DFT results

| Crystal | Space group | Theory | Result |
|---|---|---|---|
| NbV$_2$W | Fm$\bar{3}$m, cubic | DFT-r2SCAN | CIELAB lightness L* 80; color coordinate a* -1; b* value 1; chroma (C*$_{ab}$) 1 |
| Mg$_2$Ag$_4$Zn$_3$ | C2/m, monoclinic | DFT-r2SCAN | ω$_p$ 7.75 eV; rms band velocity at the Fermi level 12.5 ×10⁵ m/s; product of resistivity and mean free path 10.5 ×10⁻¹⁶ Ω m²; smallest intraband plasma frequency 6.89 eV; ħω_p (max) 8.20 eV; best-axis ρλ 9.57 ×10⁻¹⁶ Ω m² |
| Ba(ClO4)2·3H2O | P63/m | DFT-r2SCAN | electron band mass 0.56 m₀ |
| BaNiGe | C2/m, monoclinic | DFT-r2SCAN | DOS(E$_F$) 0.58 per eV per atom |
| MgFeScO$_4$ | Imma, orthorhombic | r2SCAN+U | pressure coefficient of the band gap dE_g/dP 7.3 meV/GPa; computed dE_g/d ln V -1.27 eV; computed direct band gap deformation potential ∂E$_g$,dir/∂ln V -1.27 eV; volume dependence of the magnetic moment, ∂ln m/∂ln V 0.04; bulk modulus under hydrostatic loading 173 GPa |
| KTlPuBr$_6$ | P$\bar{3}$1c, trigonal | r2SCAN+rVV10 | electron band mass 32.00 m₀ |
| Ga$_8$BiAs$_7$ | F$\bar{4}$3m, cubic | GW (G₀W₀@HSE06) | computed band gap 0.74 eV |
| MoGaB | Cmcm, orthorhombic | DFT-r2SCAN | average QTAIM atomic volume of Mo 13.6 Å3; average QTAIM atomic volume of Ga 13.1 Å3; average QTAIM atomic volume of B 8.1 Å3 |
| MoRh$_6$Pd | P4/mmm, tetragonal | DFT-r2SCAN | Pd NQCC (absolute value) 14.1 MHz; highest NQR transition frequency for Pd 4.24 MHz |
| BaV12S16 | Cm | DFT-r2SCAN | hole effective density of states (Nv) at room temperature 1.9e+20 cm⁻³; separation of the two highest valence bands in the VBM spin channel 0.06 eV; separation of the valence-band edges of the two spin channels 0.03 eV |
| Ta$_3$AuC$_2$ | P6$_3$/mmc, hexagonal | DFT-r2SCAN | N(E$_F$) with SOC 0.30 per eV per atom |
| Pt7InSb2 | I4/mmm | DFT-r2SCAN | ω$_p$ 4.99 eV; rms band velocity at the Fermi level 7.77 ×10⁵ m/s; product of resistivity and mean free path 16.3 ×10⁻¹⁶ Ω m²; smallest intraband plasma frequency 4.70 eV; ħω_p (max) 5.54 eV; best-axis ρλ 13.8 ×10⁻¹⁶ Ω m² |